Simulation summary

* LaYTaNbO8 [C2]: optB88-vdW volume 13.2 Å^3/atom
* monoclinic As$_8$Cd$_3$Ge$_2$Pb$_2$Zn [C2]: PET-MAD-S 1.6 (machine-learned potential) Voigt–Reuss–Hill shear modulus 25.29 GPa, E$_{VRH}$ 66.03 GPa, highest phonon frequency at q = 0 for the cell used in the calculation 257.6 cm^-1, ΔH$_{mix}$ relative to Zn$_2$GePbAs$_4$ (I$\bar{4}$2m) and Cd$_2$GePbAs$_4$ (I$\bar{4}$2m) 4.966 meV atom⁻¹, Poisson's ratio ν$_H$ in the Hill approximation 0.305, speed of sound (longitudinal, polycrystalline) 3.859 km s⁻¹
* orthorhombic CdIr$_4$Mg$_2$Si [Fmm2]: r2SCAN ρ 13.69 g cm⁻³, average nearest-neighbor distance 2.611 Å, average distance between Cd and its 8 nearest neighbours 2.762 Å, average distance between Mg and its 8 nearest neighbours 2.667 Å
* LaCN2F [Cmcm], (100) surface, 7.7 Å film: sX-LDA (remark: doubtful: it includes the strain energy of another functional's geometry) γ$_{surf}$ 0.81 J m⁻²
* Cs2PdSe2 [Immm]: HSEsol volume 31.2 Å^3/atom
* orthorhombic AgCsKSb [Ama2], (110) slab, slab thickness = 10.2 Å: PBEsol E$_{vac}$ − E$_{VBM}$ 2.17 eV
* orthorhombic CaSr$_5$ [Pmmn], Ti-for-Ca substitution, 1-in-4 replacement: PBEsol maximum site-projected spin moment 2.657 μ_B
* tetragonal CoRh$_3$Ti$_4$ [P4/mmm], Hf-for-Ti substitution (13-fold site), 1-in-16 replacement: PBEsol substitution energy 0.16 eV
* rhombohedral GeIn$_2$NiO$_6$ [R3], Al-for-Ge substitution, 1-in-4 replacement: HSE06 computed widest DOS gap near the Fermi level E$_F$ 2.669 eV, computed HOMO-LUMO gap 0.000 eV, cell spin magnetic moment 7 μ_B, maximum site-projected spin moment 1.743 μ_B
* cubic Ba$_2$BiFeO$_6$ [Fm$\bar{3}$m], (110) slab, slab thickness = 5.8 Å: MACE-MPA-0 (machine-learned potential) (remark: not the ground state) γ$_{surf}$ 0.98 J m⁻²
* C15 Mo$_2$Zr, Nb-for-Zr substitution, 1-in-8 replacement: OFR2 mean density of states in a window of roughly ±0.4 eV centred on E$_F$ 0.617 states/eV per atom
* tetragonal Ru$_3$Si$_2$V [P4/mmm], neutral missing Ru atom (14-fold site), calculated in a cell of 24 atoms: PBEsol mean density of states in a window of roughly ±0.4 eV centred on E$_F$ 0.568 states/eV per atom, cell spin magnetic moment 0.000 μ_B, maximum site-projected spin moment 0.000 μ_B